Calculated properties

We ran DFT (r2SCAN) on Au2 Sr2 Zn1 [Immm] and found that its formation energy is -0.64 eV/atom.
When Ag1 Al1 La1 [C2/m] is calculated with DFT (r2SCAN), the formation energy is -0.41 eV/atom.